DFT results

EAM (force field) predicts that ZrTi$_{2}$W [P4/mmm] has a cell volume per atom of 17.9 Å³/atom.
r²SCAN predicts that Al$_{2}$PSb [R3m] (at 2 GPa) (remark: without LO-TO splitting) has a maximum zone-center phonon frequency (no LO-TO splitting) of 450 1/cm.
WC predicts that Ti$_{4}$AlN$_{2}$S [P-6m2] has a cell volume per atom of 12.5 Å³/atom.
GGA-PBEsol gives HfPtAu$_{2}$ [P4/mmm] an enthalpy of formation of -0.42 eV/atom.
r²SCAN predicts that Ca$_{2}$Rh$_{3}$Co [R-3m] has a density of electronic states g(E) within roughly 0.2 eV on either side of the Fermi level of 0.827 states/eV per atom, a spin polarisation of the electronic states near the Fermi level of -31.42 % and a maximum local spin moment of 1.840 μ_B.
GGA-PBEsol gives KHO [P21] (remark: doubtful: it relaxed to a cell whose proportions differ from the given one's by over 8%) a one-third of the trace of the high-frequency dielectric tensor of 2.566 and a static refractive index n(0) averaged over directions of 1.602. Experimentally, KHO (P21/m) has a refractive index of 1.492 (at 589 nm, middle principal value).
GGA-PBEsol gives K$_{5}$PS [P4/mmm] an isotropic shear modulus μ (Hill approximation) of 11.43 GPa, an E$_{Hill}$ of 28.40 GPa, an elastic constant C$_{11}$ of 37.22 GPa, an elastic constant C$_{12}$ of 6.24 GPa and an elastic constant C$_{13}$ of 12.90 GPa.
HSE06+D3(BJ) predicts that ScSb3SeTe5 [R3m] has a calculated band gap of 0.47 eV.
DFT-LDA predicts that CdHg$_{5}$Te$_{6}$ [P3m1] (+0.8% uniaxial strain along [0001]) has a strain energy of 0.354 meV atom⁻¹ and a stress along the uniaxial loading direction (positive for tension) of 0.438 GPa.
GGA-PBEsol predicts that Al$_{3}$As$_{2}$Sb [P3m1] (at 2 GPa) has a lowest ω$_{opt}$(Γ) (< 0 if imaginary) of 32.97 1/cm, a directionally averaged lattice thermal conductivity κ$_{L}$ at 300 K of 18.24 W/m-K, a phonon thermal conductivity perpendicular to the c-axis at 300 K of 22.18 W/m-K and a directionally averaged lattice thermal conductivity at 300 K without isotope scattering of 18.33 W/m-K.
MS0 gives H$_{4}$PbNCl$_{3}$ [R3] (at 12 GPa) a cell volume per atom of 14.2 Å³/atom.
SevenNet-0 (machine-learned potential) predicts that HfPtNiCu [Pmmm] has an isotropic shear modulus μ (Hill approximation) of 52.13 GPa, an E$_{Hill}$ of 141.5 GPa, a Poisson's ratio (Hill) of 0.357, a longitudinal acoustic velocity (polycrystalline average) of 4.117 km s⁻¹, a polycrystalline transverse sound velocity of 1.939 km s⁻¹ and an elastic-constant Debye temperature T$_{D}$ of 264.4 K.
DFT-LDA predicts that fluorite-type cobalt disilicide (-1% uniaxial strain along [111]) has a density of electronic states g(E) within roughly 0.2 eV on either side of the Fermi level of 0.334 states/eV per atom, an average electron speed at the Fermi level of 7.565 10⁵ m/s, a strain energy of 1.080 meV atom⁻¹ and a stress along the uniaxial loading direction (positive for tension) of -2.744 GPa.
GGA-PBEsol predicts that Sc$_{4}$MoAl$_{3}$ [I4/mmm] (remark: without LO-TO splitting) has a maximum zone-center phonon frequency (no LO-TO splitting) of 327 1/cm.
GGA-PBEsol predicts that Cd2HgZnTe4 [P3m1] (remark: doubtful: the gap is so narrow that the bands may be inverted) has an effective mass of electrons of 0.03 mₑ.
GGA-PBEsol gives In$_{4}$BiSb$_{3}$ [P-43m] a lowest ω$_{opt}$(Γ) (< 0 if imaginary) of 29.38 1/cm.